With PBE, we obtain for a sheet of CdHgCl4 a unit-cell parameter a of 3.938 Å, a cell parameter along the b axis of 6.841 Å, a mean nearest-neighbor separation of 2.686 Å and an out-of-plane distance between the outermost atoms of 2.920 Å.
With LDA, we obtain for TaHf3N4 in R-3m (at 1.5 GPa) a density of states within about 0.2 eV of the Fermi energy of 0.342 states/eV per atom.
With PBEsol, we obtain for InGa2As3 in Imm2 (at 1 GPa) a unit-cell parameter a of 4.076 Å, a cell parameter along the b axis of 12.23 Å, a c of 5.777 Å, a theoretical density of 5.522 g/cm^3 and a mean nearest-neighbor separation of 2.464 Å.
Calculations on Ca3SnTi2O9 in Cmmm with LDA+U yield a calculated minimum vertical band gap of 3.102 eV.
With PBE, we obtain for Sc3Al2N5 in C2/m a hole effective mass m_h* harmonically averaged over directions of 0.420 mₑ.
Calculations on SnGe in P63mc with PW91 yield a V/N of 29.7 Å³ per atom.
With GFN1-xTB (tight binding), we obtain for SiGe in Pm (-3% uniaxial strain along [001], other dimensions held) a lowest zone-center optical phonon frequency (negative if imaginary) of 49.58 cm^-1.
With PW91, we obtain for PbSnBi2 in P3m1 (+1.5% biaxial strain in the (0001) plane, other dimensions held) a density of states within about 0.2 eV of the Fermi energy of 0.285 states/eV per atom.
With LDA, we obtain for Cd6ZnS7 in I-4m2 (-3% biaxial strain in the (110) plane) a V/N of 22.8 Å³ per atom.
With LDA, we obtain for TlO4Cl in F-43m (+1.5% biaxial strain in the (110) plane) (remark: doubtful) a hole effective mass m_h* harmonically averaged over directions of 2.290 mₑ.
Calculations on InGa3As4 in Amm2 with PBE+D3 yield a formation energy per atom of -0.31 eV atom⁻¹.
Calculations on NaBiHf2O6 in P4mm with PBE yield a theoretical density of 7.978 g/cm^3, a mean nearest-neighbor separation of 2.117 Å, a unit-cell parameter a of 5.828 Å, a c of 4.197 Å and a ⟨d_NN⟩ (Hf site, 6-fold coordination) of 2.088 Å.